* monoclinic thallium silver uranium telluride (Tl3AgU2Te6) (space group C2/m): r²SCAN+rVV10 formation energy -0.6 eV/atom
* monoclinic intermetallic Zr2Ga2Al (space group C2/m): r2SCAN formation energy -0.7 eV/atom
* monoclinic SnBS3 (space group P21/c): r²SCAN+rVV10 formation energy -0.4 eV/atom
* tetragonal intermetallic Ca2CuZn3Al4 (space group P-4m2): r2SCAN formation energy -0.3 eV/atom
* tetragonal K2NaPO4 (space group I-4): r2SCAN formation energy -2.4 eV/atom
* orthorhombic intermetallic SrAgSn2 (space group Cmcm): r2SCAN formation energy -0.4 eV/atom
* tetragonal lanthanum cerium boride (LaCe3B24) (space group P4/mmm): r2SCAN formation energy -0.6 eV/atom
* Sr2Pd4In3Ga (space group P-4m2): r2SCAN formation energy -0.7 eV/atom
* monoclinic nickel manganese telluride (Ni3MnTe8) (space group C2/m): r²SCAN+rVV10 formation energy -0.3 eV/atom
* trigonal cesium rubidium cerium fluoride (CsRbCeF6) (space group P-31c): r2SCAN formation energy -3.6 eV/atom
* CrTi5N6 (space group C2/m): r2SCAN formation energy -1.7 eV/atom
* triclinic intermetallic Ta7Nb2Rh2 (space group P-1): r2SCAN formation energy -0.2 eV/atom
* orthorhombic bismuth gallium tantalum oxide (Bi2GaTaO7) (space group Imma): r2SCAN formation energy -2.0 eV/atom
* hexagonal intermetallic Hf6CrIn2 (space group P-62m): r2SCAN formation energy -0.1 eV/atom
* orthorhombic Sc5CSe2 (space group Pbam): r2SCAN formation energy -1.1 eV/atom
* monoclinic scandium niobium carbide (ScNb5C3) (space group C2/m): r2SCAN formation energy -0.5 eV/atom
* triclinic C36H20F4N10O8 (space group P-1): r²SCAN+rVV10 formation energy -0.1 eV/atom
* hexagonal V4ZnC2P (space group P-6m2): r2SCAN formation energy -0.6 eV/atom
* trigonal intermetallic Pt7Cu2 (space group P-31m): r2SCAN formation energy -0.1 eV/atom
* tetragonal CaZnAsF (space group P4/nmm): r2SCAN formation energy -2.1 eV/atom
* La2Ti3O9 (space group P63/m): r2SCAN formation energy -3.4 eV/atom
* monoclinic Sm2Te4O11 (space group C2/c): r2SCAN formation energy -2.0 eV/atom
* rhombohedral chromium titanium telluride (CrTi3Te6) (space group R-3): r2SCAN formation energy -0.8 eV/atom
* monoclinic Y6Sb2AsSe3 (space group C2/m): r²SCAN+rVV10 formation energy -1.8 eV/atom